Relaxed structures from a DFT study of these cases:
- Hf(NO3)4 adsorbed on a full inhibitor layer of butanethiol (bound by BuSH + OH* → C4H9S* + H2O; 3.3 per nm²) on amorphous HfO2 with 6.7 OH per nm²
- the reaction Hf(NO3)4 → Hf(NO3)3* + NO3* at a full inhibitor layer of butanethiol (bound by BuSH + OH* → C4H9S* + H2O; 3.3 per nm²) on amorphous HfO2 with 6.7 OH per nm²
- the reaction O-H* + Hf(NO3)4 → O-Hf(NO3)3* + HNO3 at a full inhibitor layer of butanethiol (bound by BuSH + OH* → C4H9S* + H2O; 3.3 per nm²) on amorphous HfO2 with 6.7 OH per nm²
- the reaction [C4H9S]* + Hf(NO3)4 → NO3* + [C4H9S]Hf(NO3)3 at a full inhibitor layer of butanethiol (bound by BuSH + OH* → C4H9S* + H2O; 3.3 per nm²) on amorphous HfO2 with 6.7 OH per nm²
- Hf(NO3)4 adsorbed on a full inhibitor layer of butanethiol (bound by BuSH + OH* → C4H9S* + H2O; 3.3 per nm²), less one molecule per cell, on amorphous HfO2 with 6.7 OH per nm²
- the reaction O-H* + Hf(NO3)4 → O-Hf(NO3)3* + HNO3 at a full inhibitor layer of butanethiol (bound by BuSH + OH* → C4H9S* + H2O; 3.3 per nm²), less one molecule per cell, on amorphous HfO2 with 6.7 OH per nm²
- the reaction Hf(NO3)4 → Hf(NO3)3* + NO3* at a full inhibitor layer of butanethiol (bound by BuSH + OH* → C4H9S* + H2O; 3.3 per nm²), less one molecule per cell, on amorphous HfO2 with 6.7 OH per nm²
- the reaction [C4H9S]* + Hf(NO3)4 → NO3* + [C4H9S]Hf(NO3)3 at a full inhibitor layer of butanethiol (bound by BuSH + OH* → C4H9S* + H2O; 3.3 per nm²), less one molecule per cell, on amorphous HfO2 with 6.7 OH per nm²

They can include metastable forms and reference structures, such as a clean host or a free molecule. Learned potentials proposed many of the starting structures, and made any amorphous part.

A slab (C12H38Hf28O60S3), relaxed in r2SCAN+rVV10 with the first 49 atoms held:
141
Lattice="11.0452 0 0 -0.3012 10.8186 0 0 0 30" pbc="T T F"
H 3.936 6.808 6
O 4.147 7.473 6.655
H 0.503 1.544 7.021
H 2.618 3.776 7.005
O 1.034 0.885 7.479
O 1.971 3.436 7.627
H 6.892 8.544 7.691
O 1.544 9.102 7.87
O 9.528 8.735 8.066
Hf 3.057 7.979 8.209
H 4.377 10.627 8.22
O 2.018 6.307 8.3
O 4.565 9.685 8.312
O 6.901 8.257 8.61
Hf -0.088 9.996 8.559
O 10.165 4.413 8.75
Hf 2.333 1.742 8.914
O 4.261 1.958 8.916
Hf 1.026 4.792 8.981
H 6.879 6.044 8.958
O 9.872 0.572 9.287
O 6.962 5.309 9.578
O 7.571 2.533 9.751
Hf 8.725 8.243 9.782
O 1.72 0.124 9.932
Hf 5.617 9.168 10.042
O 1.548 3.061 10.13
Hf 8.717 4.309 10.109
O 3.958 7.954 10.117
Hf 5.618 2.347 10.356
O 9.403 6.454 10.389
O 10.53 9.066 10.431
O 5.564 0.263 10.567
Hf 8.797 1.012 10.78
O 7.66 9.826 10.836
O 0.983 5.385 10.872
O 5.046 4.194 10.951
O 6.887 7.56 10.973
O 9.74 2.813 11.216
Hf 6.206 5.764 11.69
O 1.466 8.172 11.661
Hf 0.733 10.249 11.7
Hf -0.152 6.857 11.828
Hf 0.517 3.438 11.92
O 7.726 4.499 11.956
O 4.279 2.079 12.061
O 6.846 1.814 12.203
Hf 3.387 7.977 12.179
O 5.192 9.052 12.168
O 9.971 0.19 12.261
O 1.007 1.501 12.364
O 4.178 6.151 12.358
O 10.281 5.031 12.614
O 2.8 10.185 12.59
Hf 5.136 0.319 12.681
Hf 7.38 8.716 12.733
Hf 4.021 3.963 12.803
O 9.399 8.117 12.798
O 2.034 4.129 13.185
O 6.826 6.869 13.395
O 6.666 10.447 13.534
Hf 7.383 3.183 13.593
O 5.776 4.389 13.612
O 0.426 9.894 13.712
O 0.395 6.848 13.913
Hf 10.783 1.073 13.997
O 8.843 1.793 14.281
O -0.026 3.141 14.275
O 3.03 8.067 14.266
O 3.782 2.765 14.523
O 4.422 0.152 14.637
Hf 10.277 5.125 14.597
Hf 10.136 8.609 14.745
Hf 2.226 10.088 14.739
O 8.274 4.737 14.831
O 7.896 8.708 14.916
O 6.458 1.913 15.015
O 1.576 1.16 15.073
Hf 1.934 3.321 15.149
Hf 7.888 0.25 15.15
H 4.88 7.531 15.164
Hf 7.494 6.664 15.267
O 3.283 5.209 15.395
Hf 1.885 6.829 15.42
O 9.58 10.534 15.353
O 9.511 6.832 15.604
O 5.464 7.089 15.806
O 0.91 8.603 15.842
O 0.813 5.03 15.867
Hf 4.631 1.709 15.985
H 6.332 3.575 16.619
O 5.379 3.599 16.759
Hf 4.519 5.511 16.897
O 2.887 2.687 16.951
O 3.034 7.098 17.169
S 3.176 10.387 17.19
H 8.084 3.907 17.272
S 6.78 0.611 17.403
H 3.208 8.029 17.401
H 1.163 0.01 17.694
H 3.059 3.299 17.696
S 7.011 6.013 17.749
H 10.29 3.093 17.902
H 9.855 5.558 17.97
H 8.312 9.055 18.04
H 5.886 9.201 18.109
C 7.985 4.523 18.172
C 1.758 10.692 18.305
H 1.055 4.663 18.569
O 3.696 4.808 18.566
C 6.464 10.013 18.556
C 9.371 4.877 18.678
H 1.393 8.621 18.713
H 2.26 0.812 18.825
C 10.239 3.635 18.856
H 7.414 3.955 18.909
C 7.875 9.565 18.907
H 3.06 5.296 19.092
H 8.496 10.448 19.092
C 0.598 4.001 19.307
C 1.6 9.536 19.279
H 1.237 3.121 19.409
H 5.923 10.358 19.438
H 9.768 2.95 19.57
H 9.29 5.42 19.626
H 2.55 9.376 19.804
H 10.585 9.896 19.775
H 7.136 7.886 20.037
H 8.863 8.11 20.139
C 7.912 8.651 20.132
H 0.579 4.519 20.27
C 0.49 9.753 20.301
H 0.192 7.648 20.724
H 0.678 10.679 20.858
C 0.38 8.58 21.267
C 7.751 9.409 21.444
H 6.801 9.944 21.492
H 8.549 10.145 21.567
H 1.309 8.451 21.828
H 10.616 8.718 21.986
H 7.787 8.731 22.299

A slab (C12H38Hf28O60S3), relaxed in r2SCAN+rVV10 with the first 49 atoms held:
141
Lattice="11.0452 0 0 -0.3012 10.8186 0 0 0 30" pbc="T T F"
H 3.936 6.808 6
O 4.147 7.473 6.655
H 0.503 1.544 7.021
H 2.618 3.776 7.005
O 1.034 0.885 7.479
O 1.971 3.436 7.627
H 6.892 8.544 7.691
O 1.544 9.102 7.87
O 9.528 8.735 8.066
Hf 3.057 7.979 8.209
H 4.377 10.627 8.22
O 2.018 6.307 8.3
O 4.565 9.685 8.312
O 6.901 8.257 8.61
Hf -0.088 9.996 8.559
O 10.165 4.413 8.75
Hf 2.333 1.742 8.914
O 4.261 1.958 8.916
Hf 1.026 4.792 8.981
H 6.879 6.044 8.958
O 9.872 0.572 9.287
O 6.962 5.309 9.578
O 7.571 2.533 9.751
Hf 8.725 8.243 9.782
O 1.72 0.124 9.932
Hf 5.617 9.168 10.042
O 1.548 3.061 10.13
Hf 8.717 4.309 10.109
O 3.958 7.954 10.117
Hf 5.618 2.347 10.356
O 9.403 6.454 10.389
O 10.53 9.066 10.431
O 5.564 0.263 10.567
Hf 8.797 1.012 10.78
O 7.66 9.826 10.836
O 0.983 5.385 10.872
O 5.046 4.194 10.951
O 6.887 7.56 10.973
O 9.74 2.813 11.216
Hf 6.206 5.764 11.69
O 1.466 8.172 11.661
Hf 0.733 10.249 11.7
Hf -0.152 6.857 11.828
Hf 0.517 3.438 11.92
O 7.726 4.499 11.956
O 4.279 2.079 12.061
O 6.846 1.814 12.203
Hf 3.387 7.977 12.179
O 5.192 9.052 12.168
O 9.965 0.19 12.263
O 1.003 1.5 12.361
O 4.177 6.15 12.359
O 10.279 5.03 12.609
O 2.801 10.188 12.59
Hf 5.13 0.317 12.682
Hf 7.375 8.715 12.736
Hf 4.024 3.962 12.805
O 9.395 8.118 12.796
O 2.039 4.127 13.185
O 6.82 6.869 13.398
O 6.661 10.449 13.539
Hf 7.381 3.183 13.598
O 5.776 4.389 13.616
O 0.423 9.898 13.709
O 0.398 6.845 13.903
Hf 10.775 1.072 13.994
O 8.838 1.795 14.287
O -0.028 3.142 14.268
O 3.044 8.069 14.263
O 3.79 2.762 14.533
O 4.423 0.144 14.648
Hf 10.281 5.126 14.59
Hf 10.13 8.61 14.736
Hf 2.223 10.084 14.74
O 8.279 4.741 14.821
O 7.892 8.704 14.916
O 6.459 1.919 15.038
O 1.573 1.161 15.061
Hf 1.933 3.314 15.145
Hf 7.876 0.254 15.155
H 4.886 7.509 15.182
Hf 7.497 6.658 15.271
O 3.305 5.208 15.399
Hf 1.897 6.822 15.405
O 9.575 10.533 15.352
O 9.516 6.833 15.599
O 0.828 5.032 15.848
O 5.47 7.068 15.826
O 0.914 8.594 15.812
Hf 4.627 1.701 15.998
H 6.322 3.56 16.745
O 5.363 3.572 16.828
O 2.87 2.69 16.945
Hf 4.513 5.496 16.917
H 8.113 3.864 17.206
O 3.024 7.108 17.16
S 3.083 10.421 17.228
S 6.764 0.476 17.428
H 3.157 8.037 17.424
H 1.159 0.451 17.47
H 10.447 3.169 17.566
H 5.607 9.06 17.616
H 3.017 3.298 17.697
H 9.883 5.592 17.765
S 7.051 5.968 17.755
C 8.076 4.487 18.107
H 0.908 8.79 18.083
C 1.862 0.002 18.175
C 6.267 9.663 18.242
H 7.248 9.181 18.261
C 10.433 3.662 18.549
C 9.499 4.87 18.491
O 3.585 4.832 18.553
H 10.007 10.334 18.59
H 0.408 4.025 18.71
C 0.961 9.584 18.83
H 2.132 0.766 18.906
H 7.573 3.924 18.894
H 9.791 7.875 18.912
H 2.921 5.368 18.991
H 9.129 2.132 19.39
C 10.598 9.833 19.367
H 9.487 5.379 19.46
C 10.065 2.646 19.62
H 4.593 7.962 19.554
H 1.616 9.231 19.635
C 5.697 9.799 19.642
H 4.809 10.439 19.604
H 10.84 1.884 19.71
C 9.905 8.539 19.773
H 6.193 7.785 20.238
C 5.317 8.442 20.225
H 8.909 8.725 20.183
H 10.632 10.521 20.218
H 6.423 10.302 20.29
H 10.481 8.003 20.532
H 9.955 3.129 20.595
C 4.721 8.553 21.621
H 3.829 9.185 21.614
H 4.438 7.576 22.014
H 5.434 9 22.317

A slab (C12H38Hf29N4O72S3), relaxed in r2SCAN+rVV10 with the first 49 atoms held:
158
Lattice="11.0452 0 0 -0.3012 10.8186 0 0 0 32.5" pbc="T T F"
H 3.936 6.808 6
O 4.147 7.473 6.655
H 0.503 1.544 7.021
H 2.618 3.776 7.005
O 1.034 0.885 7.479
O 1.971 3.436 7.627
H 6.892 8.544 7.691
O 1.544 9.102 7.869
O 9.528 8.735 8.066
Hf 3.057 7.979 8.209
H 4.377 10.627 8.22
O 2.018 6.307 8.3
O 4.565 9.685 8.312
O 6.901 8.257 8.61
Hf -0.088 9.996 8.559
O 10.165 4.413 8.75
Hf 2.333 1.742 8.914
O 4.261 1.958 8.916
Hf 1.026 4.792 8.981
H 6.879 6.044 8.958
O 9.872 0.572 9.287
O 6.962 5.309 9.578
O 7.571 2.533 9.751
Hf 8.725 8.243 9.782
O 1.72 0.124 9.932
Hf 5.617 9.168 10.042
O 1.548 3.061 10.13
Hf 8.717 4.309 10.109
O 3.958 7.954 10.117
Hf 5.618 2.347 10.356
O 9.403 6.454 10.389
O 10.53 9.066 10.431
O 5.564 0.263 10.567
Hf 8.797 1.012 10.78
O 7.66 9.826 10.836
O 0.983 5.385 10.872
O 5.046 4.194 10.951
O 6.887 7.56 10.973
O 9.74 2.813 11.216
Hf 6.206 5.764 11.69
O 1.466 8.172 11.661
Hf 0.733 10.249 11.7
Hf -0.152 6.857 11.828
Hf 0.517 3.438 11.92
O 7.726 4.499 11.956
O 4.279 2.079 12.061
O 6.846 1.814 12.203
Hf 3.387 7.977 12.179
O 5.192 9.052 12.168
O 9.965 0.187 12.26
O 1.005 1.498 12.358
O 4.175 6.148 12.359
O 10.28 5.033 12.602
O 2.802 10.184 12.591
Hf 5.13 0.314 12.683
Hf 7.373 8.714 12.738
Hf 4.029 3.961 12.807
O 9.394 8.116 12.799
O 2.046 4.124 13.184
O 6.808 6.872 13.403
O 6.657 10.448 13.54
Hf 7.379 3.181 13.599
O 5.777 4.392 13.619
O 0.426 9.896 13.71
O 0.404 6.847 13.899
Hf 10.769 1.069 13.989
O -0.03 3.142 14.241
O 8.837 1.797 14.292
O 3.052 8.069 14.268
O 4.415 0.154 14.646
O 3.795 2.78 14.561
Hf 10.286 5.129 14.58
Hf 10.133 8.611 14.739
Hf 2.226 10.08 14.746
O 8.285 4.75 14.789
O 7.889 8.701 14.918
O 6.454 1.924 15.04
O 1.553 1.164 15.064
Hf 1.917 3.3 15.131
Hf 7.879 0.248 15.157
H 4.877 7.466 15.218
Hf 7.505 6.649 15.268
O 9.575 10.53 15.348
O 3.328 5.22 15.419
Hf 1.897 6.822 15.403
O 9.521 6.832 15.586
O 0.843 5.024 15.819
O 0.921 8.59 15.815
O 5.469 7.019 15.851
Hf 4.639 1.695 16.008
O 2.902 2.779 16.93
O 5.34 3.556 16.904
H 8.057 3.791 16.926
Hf 4.528 5.482 16.929
H 6.302 3.527 16.954
H 10.288 2.841 17.238
O 3.015 7.045 17.167
S 3.076 10.425 17.233
H 1.055 0.214 17.442
S 6.758 0.475 17.401
H 9.948 5.348 17.483
H 3.074 7.908 17.607
S 7.102 5.864 17.729
H 2.552 2.457 17.767
H 5.61 9.088 17.827
C 8.1 4.324 17.883
C 10.404 3.359 18.205
C 9.552 4.629 18.204
H 0.955 8.654 18.229
H 7.345 9.206 18.178
C 1.517 10.721 18.161
H 0.41 3.66 18.262
C 6.378 9.7 18.305
H 7.642 3.707 18.654
H 2.007 0.725 18.854
O 3.823 5.21 18.903
H 2.91 5.617 18.925
C 1.071 9.485 18.929
H 10.054 10.097 18.93
H 9.068 1.979 19.234
H 9.608 5.113 19.181
C 10.07 2.402 19.341
H 10.771 1.569 19.364
O 1.289 5.904 19.382
H 10.068 7.669 19.561
C -0.256 9.713 19.65
H 1.842 9.202 19.654
O 3.658 2.409 19.763
C 6.069 9.918 19.773
H 5.123 10.46 19.858
H 5.186 7.982 20.087
H 6.844 10.553 20.217
H 10.119 2.913 20.304
O 5.993 3.598 20.342
C 10.256 8.448 20.304
N 1.017 5.198 20.364
H 6.909 8.037 20.403
H -0.13 10.495 20.407
C 5.977 8.599 20.531
O 1.878 4.235 20.674
Hf 3.971 4.39 20.809
H 9.324 8.64 20.839
O 3.429 0.577 20.937
N 3.635 1.748 20.869
N 6.625 4.593 20.885
O 7.807 4.65 20.98
O 0.022 5.296 21.032
H -0.073 8.042 21.02
O 5.822 5.504 21.304
O 3.327 6.444 21.389
O 3.846 2.494 21.901
C 5.693 8.811 22.011
H 4.722 9.288 22.162
H 6.454 9.452 22.464
H 5.695 7.866 22.555
N 3.309 6.178 22.653
O 3.63 4.948 22.898
O 3.026 6.967 23.492

A slab (C12H37Hf29N3O69S3), relaxed in r2SCAN+rVV10 with the first 49 atoms held:
153
Lattice="11.0452 0 0 -0.3012 10.8186 0 0 0 32.5" pbc="T T F"
H 3.936 6.808 6
O 4.147 7.473 6.655
H 0.503 1.544 7.021
H 2.618 3.776 7.005
O 1.034 0.885 7.479
O 1.971 3.436 7.627
H 6.892 8.544 7.691
O 1.544 9.102 7.869
O 9.528 8.735 8.066
Hf 3.057 7.979 8.209
H 4.377 10.627 8.22
O 2.018 6.307 8.3
O 4.565 9.685 8.312
O 6.901 8.257 8.61
Hf -0.088 9.996 8.559
O 10.165 4.413 8.75
Hf 2.333 1.742 8.914
O 4.261 1.958 8.916
Hf 1.026 4.792 8.981
H 6.879 6.044 8.958
O 9.872 0.572 9.287
O 6.962 5.309 9.578
O 7.571 2.533 9.751
Hf 8.725 8.243 9.782
O 1.72 0.124 9.932
Hf 5.617 9.168 10.042
O 1.548 3.061 10.13
Hf 8.717 4.309 10.109
O 3.958 7.954 10.117
Hf 5.618 2.347 10.356
O 9.403 6.454 10.389
O 10.53 9.066 10.431
O 5.564 0.263 10.567
Hf 8.797 1.012 10.78
O 7.66 9.826 10.836
O 0.983 5.385 10.872
O 5.046 4.194 10.951
O 6.887 7.56 10.973
O 9.74 2.813 11.216
Hf 6.206 5.764 11.69
O 1.466 8.172 11.661
Hf 0.733 10.249 11.7
Hf -0.152 6.857 11.828
Hf 0.517 3.438 11.92
O 7.726 4.499 11.956
O 4.279 2.079 12.061
O 6.846 1.814 12.203
Hf 3.387 7.977 12.179
O 5.192 9.052 12.168
O 9.968 0.188 12.26
O 1.007 1.5 12.36
O 4.176 6.148 12.36
O 10.277 5.031 12.601
O 2.803 10.187 12.591
Hf 5.129 0.314 12.683
Hf 7.373 8.712 12.738
Hf 4.029 3.961 12.804
O 9.393 8.118 12.798
O 2.043 4.132 13.184
O 6.811 6.869 13.406
O 6.66 10.447 13.539
Hf 7.383 3.18 13.596
O 5.777 4.387 13.615
O 0.427 9.901 13.71
O 0.395 6.848 13.898
Hf 10.772 1.072 13.99
O -0.03 3.144 14.247
O 8.838 1.793 14.294
O 3.048 8.07 14.264
O 3.794 2.78 14.552
Hf 10.276 5.13 14.58
O 4.417 0.152 14.652
Hf 10.133 8.611 14.737
Hf 2.224 10.08 14.745
O 8.277 4.744 14.811
O 7.888 8.704 14.92
O 6.461 1.914 15.035
O 1.555 1.171 15.068
Hf 1.921 3.32 15.131
Hf 7.877 0.243 15.158
H 4.878 7.469 15.214
Hf 7.503 6.653 15.277
O 3.296 5.209 15.424
Hf 1.897 6.816 15.4
O 9.576 10.531 15.352
O 9.519 6.834 15.594
O 0.818 5.026 15.833
O 0.917 8.594 15.808
O 5.47 7.029 15.853
Hf 4.644 1.705 15.998
O 5.38 3.576 16.838
H 6.343 3.572 16.803
O 2.921 2.795 16.938
Hf 4.519 5.493 16.943
H 8.164 3.864 17.119
O 2.999 7.068 17.149
S 3.038 10.449 17.249
H 1.04 0.329 17.362
S 6.733 0.46 17.413
H 10.413 3.046 17.518
H 3.064 7.934 17.58
H 2.512 2.415 17.723
H 9.957 5.541 17.693
H 5.543 9.071 17.741
S 7.102 5.941 17.758
C 8.143 4.451 18.045
H 0.865 8.733 18.112
C 1.449 10.79 18.112
H 7.214 9.195 18.315
C 6.24 9.69 18.309
C 9.572 4.82 18.419
C 10.492 3.598 18.469
H 0.479 3.959 18.529
H 9.937 10.3 18.583
H 1.935 0.767 18.835
H 7.658 3.854 18.818
C 0.899 9.561 18.822
O 3.982 5.202 18.857
H 9.716 7.846 18.923
H 9.579 5.321 19.393
C 10.534 9.805 19.361
H 9.22 2.189 19.544
C 10.2 2.664 19.634
H 1.569 9.273 19.641
H 10.943 1.866 19.691
C 5.736 9.921 19.722
H 4.814 10.513 19.679
C 9.847 8.513 19.781
O 3.24 2.505 19.908
H 4.716 8.034 19.896
H 8.859 8.703 20.207
H 10.574 10.5 20.205
H 6.47 10.515 20.278
O 5.855 3.506 20.509
H 6.372 7.998 20.467
H 10.432 7.977 20.532
C 5.464 8.612 20.457
H 10.223 3.214 20.577
Hf 3.862 4.491 20.568
O 1.655 4.683 20.761
N 3.138 1.971 21.097
N 6.417 4.427 21.212
O 2.78 0.845 21.258
O 7.577 4.455 21.464
N 1.73 5.717 21.525
O 5.576 5.332 21.614
O 2.958 6.063 21.774
C 4.976 8.852 21.879
H 4.036 9.409 21.879
O 3.458 2.77 22.037
O 0.788 6.297 21.954
H 4.811 7.917 22.413
H 5.708 9.435 22.444

A slab (C12H38Hf28O60S3), relaxed in r2SCAN+rVV10 with the first 49 atoms held:
141
Lattice="11.0452 0 0 -0.3012 10.8186 0 0 0 30" pbc="T T F"
H 3.936 6.808 6
O 4.147 7.473 6.655
H 0.503 1.544 7.021
H 2.618 3.776 7.005
O 1.034 0.885 7.479
O 1.971 3.436 7.627
H 6.892 8.544 7.691
O 1.544 9.102 7.87
O 9.528 8.735 8.066
Hf 3.057 7.979 8.209
H 4.377 10.627 8.22
O 2.018 6.307 8.3
O 4.565 9.685 8.312
O 6.901 8.257 8.61
Hf -0.088 9.996 8.559
O 10.165 4.413 8.75
Hf 2.333 1.742 8.914
O 4.261 1.958 8.916
Hf 1.026 4.792 8.981
H 6.879 6.044 8.958
O 9.872 0.572 9.287
O 6.962 5.309 9.578
O 7.571 2.533 9.751
Hf 8.725 8.243 9.782
O 1.72 0.124 9.932
Hf 5.617 9.168 10.042
O 1.548 3.061 10.13
Hf 8.717 4.309 10.109
O 3.958 7.954 10.117
Hf 5.618 2.347 10.356
O 9.403 6.454 10.389
O 10.53 9.066 10.431
O 5.564 0.263 10.567
Hf 8.797 1.012 10.78
O 7.66 9.826 10.836
O 0.983 5.385 10.872
O 5.046 4.194 10.951
O 6.887 7.56 10.973
O 9.74 2.813 11.216
Hf 6.206 5.764 11.69
O 1.466 8.172 11.661
Hf 0.733 10.249 11.7
Hf -0.152 6.857 11.828
Hf 0.517 3.438 11.92
O 7.726 4.499 11.956
O 4.279 2.079 12.061
O 6.846 1.814 12.203
Hf 3.387 7.977 12.179
O 5.192 9.052 12.168
O 9.967 0.19 12.262
O 1.005 1.502 12.361
O 4.179 6.151 12.36
O 10.279 5.031 12.611
O 2.8 10.187 12.587
Hf 5.133 0.317 12.682
Hf 7.377 8.715 12.735
Hf 4.022 3.963 12.802
O 9.397 8.118 12.797
O 2.036 4.131 13.185
O 6.825 6.869 13.399
O 6.663 10.447 13.537
Hf 7.381 3.182 13.596
O 5.775 4.388 13.612
O 0.424 9.899 13.71
O 0.396 6.845 13.908
Hf 10.778 1.073 13.995
O 8.839 1.792 14.285
O -0.029 3.143 14.268
O 3.038 8.069 14.264
O 3.785 2.764 14.527
O 4.421 0.15 14.64
Hf 10.275 5.126 14.594
Hf 10.134 8.609 14.739
Hf 2.224 10.086 14.738
O 8.273 4.742 14.83
O 7.896 8.709 14.916
O 6.46 1.912 15.029
O 1.574 1.165 15.065
Hf 1.933 3.32 15.145
Hf 7.883 0.247 15.155
H 4.882 7.528 15.172
Hf 7.494 6.665 15.274
O 3.292 5.214 15.4
Hf 1.891 6.823 15.41
O 9.58 10.533 15.355
O 9.514 6.834 15.604
O 5.466 7.088 15.816
O 0.913 8.598 15.818
O 0.816 5.028 15.859
Hf 4.631 1.709 15.988
H 6.331 3.574 16.681
O 5.373 3.596 16.781
O 2.884 2.701 16.944
Hf 4.519 5.514 16.911
H 8.063 3.899 17.236
O 3.016 7.101 17.169
S 3.107 10.426 17.214
S 6.778 0.546 17.418
H 3.144 8.027 17.444
H 1.232 0.553 17.49
H 3.043 3.299 17.701
H 10.279 3.04 17.817
S 7.024 6.014 17.765
H 9.875 5.497 17.93
C 7.984 4.501 18.149
H 0.867 8.878 18.107
H 5.566 9.265 18.136
C 1.919 0.062 18.183
H 7.33 9.306 18.3
C 6.41 9.867 18.477
H 1.067 4.552 18.569
O 3.685 4.827 18.579
C 9.385 4.818 18.637
H 10.021 10.448 18.569
C 10.223 3.553 18.787
C 0.961 9.679 18.843
H 2.236 0.803 18.919
H 7.418 3.929 18.887
H 3.048 5.323 19.096
H 9.762 8.035 19.132
C 0.582 3.874 19.275
H 1.2 2.979 19.359
C 10.616 10.011 19.381
H 9.728 2.854 19.47
H 9.331 5.35 19.593
H 5.176 1.023 19.707
H 1.595 9.302 19.655
C 9.911 8.774 19.924
C 6.272 10.224 19.95
H 4.128 10.291 20.021
H 10.688 10.779 20.159
H 7.424 0.027 20.252
C 5.271 0.111 20.307
H 0.553 4.361 20.254
H 8.932 9.014 20.343
H 6.347 9.29 20.521
H 10.502 8.299 20.711
C 5.188 0.46 21.786
H 4.259 0.982 22.02
H 6.017 1.108 22.083
H 4.932 10.381 22.407

A slab (C12H38Hf29N4O72S3), relaxed in r2SCAN+rVV10 with the first 49 atoms held:
158
Lattice="11.0452 0 0 -0.3012 10.8186 0 0 0 32.5" pbc="T T F"
H 3.936 6.808 6
O 4.147 7.473 6.655
H 0.503 1.544 7.021
H 2.618 3.776 7.005
O 1.034 0.885 7.479
O 1.971 3.436 7.627
H 6.892 8.544 7.691
O 1.544 9.102 7.869
O 9.528 8.735 8.066
Hf 3.057 7.979 8.209
H 4.377 10.627 8.22
O 2.018 6.307 8.3
O 4.565 9.685 8.312
O 6.901 8.257 8.61
Hf -0.088 9.996 8.559
O 10.165 4.413 8.75
Hf 2.333 1.742 8.914
O 4.261 1.958 8.916
Hf 1.026 4.792 8.981
H 6.879 6.044 8.958
O 9.872 0.572 9.287
O 6.962 5.309 9.578
O 7.571 2.533 9.751
Hf 8.725 8.243 9.782
O 1.72 0.124 9.932
Hf 5.617 9.168 10.042
O 1.548 3.061 10.13
Hf 8.717 4.309 10.109
O 3.958 7.954 10.117
Hf 5.618 2.347 10.356
O 9.403 6.454 10.389
O 10.53 9.066 10.431
O 5.564 0.263 10.567
Hf 8.797 1.012 10.78
O 7.66 9.826 10.836
O 0.983 5.385 10.872
O 5.046 4.194 10.951
O 6.887 7.56 10.973
O 9.74 2.813 11.216
Hf 6.206 5.764 11.69
O 1.466 8.172 11.661
Hf 0.733 10.249 11.7
Hf -0.152 6.857 11.828
Hf 0.517 3.438 11.92
O 7.726 4.499 11.956
O 4.279 2.079 12.061
O 6.846 1.814 12.203
Hf 3.387 7.977 12.179
O 5.192 9.052 12.168
O 9.969 0.18 12.255
O 1.011 1.494 12.361
O 4.173 6.151 12.354
O 10.271 5.033 12.589
O 2.803 10.183 12.597
Hf 5.134 0.32 12.69
Hf 7.37 8.71 12.746
Hf 4.024 3.972 12.804
O 9.394 8.115 12.804
O 2.035 4.136 13.184
O 6.805 6.871 13.413
Hf 7.375 3.178 13.595
O 5.78 4.389 13.599
O 6.656 10.441 13.559
O 0.428 9.895 13.713
O 0.397 6.832 13.896
Hf 10.758 1.055 13.981
O -0.056 3.125 14.2
O 8.824 1.767 14.293
O 3.052 8.085 14.281
O 4.404 0.195 14.646
O 3.78 2.814 14.554
Hf 10.273 5.113 14.564
Hf 10.138 8.604 14.744
Hf 2.236 10.069 14.748
O 8.28 4.738 14.787
O 7.897 8.696 14.933
O 6.44 1.923 15.017
O 1.53 1.164 15.082
Hf 1.893 3.264 15.105
Hf 7.886 0.233 15.181
H 4.902 7.429 15.153
Hf 7.511 6.64 15.286
O 3.392 5.36 15.387
Hf 1.877 6.788 15.38
O 9.576 10.522 15.359
O 9.529 6.816 15.586
O 0.833 4.967 15.789
O 0.929 8.591 15.809
O 5.466 7.073 15.865
Hf 4.65 1.75 16.008
O 5.293 3.692 16.822
H 6.257 3.7 16.837
O 2.892 2.812 16.912
H 8.225 3.761 16.95
Hf 4.483 5.627 17.003
S 3.186 10.445 17.221
O 2.625 6.692 17.327
S 6.816 0.76 17.415
H 10.562 2.886 17.495
H 1.339 0.594 17.646
H 2.491 2.554 17.746
S 7.192 5.825 17.727
H 10.081 5.281 17.812
C 8.168 4.282 17.912
H 2.497 7.32 18.045
H 0.946 8.875 18.015
C 2.035 0.024 18.269
C 9.566 4.549 18.443
H 4.862 8.059 18.374
C 10.382 3.261 18.515
H 7.621 3.643 18.61
O 4.784 7.132 18.636
H 10.122 10.414 18.571
H 1.254 4.244 18.76
C 1.046 9.604 18.822
H 6.994 9.633 18.782
H 9.859 7.95 18.934
H 9.796 2.483 19.017
C 6.513 10.599 18.959
H 2.394 0.661 19.083
O 3.918 4.82 19.113
C 0.65 3.474 19.249
H 5.462 10.427 19.198
H 1.232 2.55 19.315
H 9.493 4.998 19.439
C 10.695 9.905 19.358
O 4.658 2.786 19.516
H 1.662 9.158 19.608
N 4.751 3.962 19.678
H 8.582 0.616 19.848
C 9.969 8.634 19.782
C 7.511 0.561 20.066
H 7.135 1.59 20.064
H 8.971 8.841 20.17
H -0.289 10.606 20.199
H 0.46 3.795 20.274
O 5.599 4.534 20.414
O 4.128 8.819 20.427
O 2.369 6.766 20.484
Hf 4.587 6.622 20.62
H 10.52 8.103 20.563
O 6.588 7.423 20.822
N 2.157 5.843 21.366
H 7.316 9.737 21.459
C 6.997 10.782 21.453
N 3.84 8.98 21.668
H 5.925 10.79 21.679
O 3.245 5.277 21.762
O 1.077 5.56 21.771
N 6.887 6.831 21.952
O 3.443 10.003 22.132
H 9.127 0.733 22.325
O 4.029 7.904 22.35
O 5.936 6.103 22.384
C 8.052 0.743 22.522
H 7.728 1.786 22.548
O 7.938 6.974 22.489
H 7.892 0.318 23.513
